Calculated properties

crystal  symmetry  case  method  result
HgNi  No. 221  -2.25% (001) biaxial strain, out-of-plane dimension fixed  PET-MAD-S 1.6 (machine-learned potential)  energy relative to the unstrained structure 13.75 meV/atom; average in-plane normal stress (+ tensile, − compressive) -6.909 GPa
Hf3Si4V  No. 47  at the lattice parameters of Ti3VSi4  DFT (r2SCAN)  DOS within ~0.2 eV of E_F 0.440 states/eV per atom
ZnC4H4O4  No. 5  -  DFT (r2SCAN)  ΔE_f -0.8 eV atom⁻¹
Ag4GeSiTe6  No. 8  -  vdW-DF-cx  computed bandgap 0.0 eV